Simulation summary

Crystal, Space group, System, Theory, Result
In, -, "slab model of the (111) surface, t ≈ 8 Å, outermost In atoms replaced with Nb", GGA-PBE, mean distance to the nearest neighbour 2.943 Å; height between the outermost atoms 5.436 Å; distance from a replaced site to the nearest atom of the rest of the film 2.718 Å
ordered TaS0.5Se1.5, "Pm, monoclinic", "two-dimensional (2D) nanosheet, 2 ML", PBE+D3(BJ), mean distance to the nearest neighbour 2.527 Å; height between the outermost atoms 9.666 Å; mean spacing of the layers 6.244 Å
C54 TiSi2, Fddd, "(001) surface, 8.6 Å film", GGA-PBE, mean distance to the nearest neighbour 2.514 Å; distance between the film's outermost nuclei 6.439 Å; shortest distance between two atoms 2.486 Å
GaAs, -, "(110) film, about 10 Å thick, with N for the outermost As", GGA-PBE, mean distance to the nearest neighbour 2.212 Å; height between the outermost atoms 6.904 Å; distance from a replaced site to the nearest atom of the rest of the film 1.925 Å
lautite (CuAsS), -, "(010) slab, film 5.7 angstroms in thickness", GGA-PBE, mean distance to the nearest neighbour 2.222 Å; distance between the film's outermost nuclei 4.092 Å; shortest distance between two atoms 2.176 Å
marcasite-type OsP2, -, "(010) slab, film 5.9 angstroms in thickness", r²SCAN, mean distance to the nearest neighbour 2.242 Å; distance between the film's outermost nuclei 4.498 Å; shortest distance between two atoms 2.238 Å
InZrCN, P4/mmm, "(110) surface, 9.3 Å film", GGA-PBE, mean distance to the nearest neighbour 2.215 Å; distance between the film's outermost nuclei 7.240 Å; shortest distance between two atoms 2.079 Å
Sc3In, -, "(111) film, about 8 Å thick, with Mg for the outermost In", GGA-PBEsol, mean distance to the nearest neighbour 3.128 Å; height between the outermost atoms 5.202 Å; distance from a replaced site to the nearest atom of the rest of the film 3.150 Å
NaCl-type CsCl, -, "(110) slab, film 22.5 angstroms in thickness", GGA-PBE, mean distance to the nearest neighbour 3.471 Å; distance between the film's outermost nuclei 19.81 Å; shortest distance between two atoms 3.406 Å
NbTaCN, "Cm, monoclinic", "(010) slab, film 9.0 angstroms in thickness", GGA-PBE, mean distance to the nearest neighbour 2.148 Å; distance between the film's outermost nuclei 7.325 Å; shortest distance between two atoms 2.014 Å
BiS2, "C2/m, monoclinic", "(001) slab, film 22.0 angstroms in thickness", r²SCAN, mean distance to the nearest neighbour 2.409 Å; distance between the film's outermost nuclei 21.91 Å; shortest distance between two atoms 2.056 Å
NiSnSb2, R3m, "(11-20) surface, 6.3 Å film", DFT-LDA, mean distance to the nearest neighbour 2.562 Å; distance between the film's outermost nuclei 4.678 Å; shortest distance between two atoms 2.382 Å
CaKCO3F, "P-6m2, hexagonal", "(11-20) slab, film 5.2 angstroms in thickness", GGA-PBE, mean distance to the nearest neighbour 1.794 Å; distance between the film's outermost nuclei 4.462 Å; shortest distance between two atoms 1.267 Å
ordered Mg0.5Zn0.5O, "P3m1, trigonal", "(11-20) slab, film 6.5 angstroms in thickness", GGA-PBEsol, mean distance to the nearest neighbour 1.907 Å; distance between the film's outermost nuclei 4.926 Å; shortest distance between two atoms 1.866 Å
Mg3STe2, "P-3m1, trigonal", "(11-20) slab, film 8.0 angstroms in thickness", GGA-PBEsol, mean distance to the nearest neighbour 2.612 Å; distance between the film's outermost nuclei 6.848 Å; shortest distance between two atoms 2.436 Å
karrooite (Ti2MgO5), -, "(001) slab, film 5.0 angstroms in thickness", GGA-PBEsol, mean distance to the nearest neighbour 1.812 Å; distance between the film's outermost nuclei 4.067 Å; shortest distance between two atoms 1.680 Å